First-principles data

VASP (PBE) gives Si incorporated in Ge(001) at ε = −1.5% under Sb exposure with Δμ(Sb) = −0.04 eV a surface energy of 0.246 J/m², a clearing potential of -0.622 eV, a mean surface stress of 0.161 N/m, a distance to a phase boundary of 0.58 eV and a segregation energy of 0.0484 eV.

r2SCAN meta-GGA predicts that Ge incorporated in Si(001) at ε = −1% under Br exposure with Δμ(Br) = −0.45 eV has a surface energy of 0.796 J/m², a mean surface stress of 0.0278 N/m, a distance to a phase boundary of 0.59 eV and a segregation energy of -0.0295 eV.

r2SCAN meta-GGA predicts that Sn in Ge(001) at +1% strain under H at Δμ = 0 eV has a surface energy of 0.410 J/m², a mean surface stress of 0.322 N/m, a distance to a phase boundary of 0.034 eV and a segregation energy of -0.0905 eV.